{"compound": "Ga2In3As2Sb3", "space_group": "R3m", "method": "LDA", "remark": "doubtful: it includes the strain energy of another functional's geometry", "formation energy [eV/atom]": -0.14}
{"compound": "VHf6CN6", "space_group": "I4/mmm", "method": "HSE06", "formation energy [eV/atom]": -1.56}
{"compound": "Co23B6", "space_group": "Fm-3m", "method": "PBEsol", "formation energy [eV/atom]": -0.18}
{"compound": "Al4PAs2Sb", "space_group": "I-42m", "method": "LDA", "remark": "doubtful: it includes the strain energy of another functional's geometry", "formation energy [eV/atom]": -0.40}
{"compound": "K2SrCd2O4", "space_group": "C2/m", "method": "r2SCAN+D3(BJ)-ATM", "formation energy [eV/atom]": -1.70}
{"compound": "Ag2BeSiSe4", "space_group": "I-4", "method": "r2SCAN", "formation energy [eV/atom]": -0.48}
{"compound": "Ga5As2Sb3", "space_group": "Cm", "method": "BEEF-vdW", "remark": "doubtful: it includes the strain energy of another functional's geometry", "formation energy [eV/atom]": -0.21}
{"compound": "Rh2KAs2", "space_group": "I4/mmm", "method": "PBEsol", "formation energy [eV/atom]": -0.60}
{"compound": "ReMoS3Te", "space_group": "Pmn21", "system": "two-dimensional structure, 1-layer", "method": "MS-B86bl", "remark": "doubtful: it includes the strain energy of another functional's geometry", "formation energy [eV/atom]": -0.34}
{"compound": "Pd4PtZr", "space_group": "F-43m", "method": "r2SCAN", "formation energy [eV/atom]": -0.45}
{"compound": "Zr6MnSn2", "space_group": "P-62m", "method": "optB88-vdW", "remark": "doubtful: it includes the strain energy of another functional's geometry", "formation energy [eV/atom]": -0.37}
{"compound": "MoLu2O6", "space_group": "I-42m", "method": "r2SCAN+rVV10", "formation energy [eV/atom]": -3.15}
{"compound": "In4AuAg3O8", "space_group": "R-3m", "method": "OFR2", "remark": "doubtful: it includes the strain energy of another functional's geometry", "formation energy [eV/atom]": -1.15}
{"compound": "RhSbS", "space_group": "P213", "method": "LDA", "remark": "doubtful: it includes the strain energy of another functional's geometry", "formation energy [eV/atom]": -0.71}
{"compound": "AlCu4Y5", "space_group": "P4/mmm", "method": "vdW-DF3-opt2", "remark": "doubtful: it includes the strain energy of another functional's geometry", "formation energy [eV/atom]": -0.31}
{"compound": "In4TeSe2S", "space_group": "P2/m", "method": "SG4", "remark": "doubtful: it includes the strain energy of another functional's geometry", "formation energy [eV/atom]": -0.38}
{"compound": "GaZnSr", "space_group": "P63/mmc", "method": "mBEEF", "remark": "doubtful: it includes the strain energy of another functional's geometry", "formation energy [eV/atom]": -0.38}
{"compound": "CsHIF7", "space_group": "P-1", "method": "r2SCAN", "formation energy [eV/atom]": -2.04}
{"compound": "ZrTiSn", "space_group": "I4/mmm", "method": "PBEsol", "formation energy [eV/atom]": -0.50}
{"compound": "Ni2Co3Fe3", "space_group": "R-3m", "method": "BEEF-vdW", "remark": "doubtful: it includes the strain energy of another functional's geometry", "formation energy [eV/atom]": 0.03}
{"compound": "Ga2Zr2Hf", "space_group": "P4/mbm", "method": "HSE06", "formation energy [eV/atom]": -0.59}
{"compound": "GaAl2P2Sb", "space_group": "Cm", "method": "HSE06", "formation energy [eV/atom]": -0.48}
{"compound": "CrPd2Au6", "space_group": "C2/m", "method": "LDA", "remark": "not the ground state; doubtful: it includes the strain energy of another functional's geometry", "formation energy [eV/atom]": 0.03}
{"compound": "Cu6Au5Ni", "space_group": "Cmmm", "method": "HSE06", "remark": "doubtful: it includes the strain energy of another functional's geometry", "formation energy [eV/atom]": -0.05}
{"compound": "TaTi2HfN4", "space_group": "P3m1", "method": "PBEsol", "formation energy [eV/atom]": -1.67}
{"compound": "Cs2PdTeO6", "space_group": "P-3m1", "method": "PBEsol", "formation energy [eV/atom]": -1.23}
{"compound": "Pd3Pt12Cr", "space_group": "P4/mmm", "method": "SevenNet-0 (machine-learned potential)", "formation energy [eV/atom]": -0.11}
{"compound": "Ni2CoFe", "space_group": "P-3m1", "method": "r2SCAN", "formation energy [eV/atom]": 0.00}
{"compound": "ZnSrBa2", "space_group": "P4mm", "method": "r2SCAN", "formation energy [eV/atom]": -0.08}
{"compound": "BiInMg2", "space_group": "Pmmn", "method": "SOGGA", "formation energy [eV/atom]": -0.11}
{"compound": "MgNi4As2", "space_group": "P42/mnm", "method": "r2SCAN", "formation energy [eV/atom]": -0.33}
{"compound": "SnTi2ZrSe8", "space_group": "C2/m", "method": "HSE06+D3(BJ)", "remark": "doubtful: it includes the strain energy of another functional's geometry", "formation energy [eV/atom]": -1.06}